* orthorhombic Ca₂InPN₄ (Pmn2₁, orthorhombic): MACE-MPA-0 (machine-learned potential) formation energy -0.75 eV atom⁻¹
* Au2AgZn (P4/mmm), at 16 GPa: HSE06 hybrid DFT (remark: without LO-TO splitting) top zone-centre optical mode 211 cm-1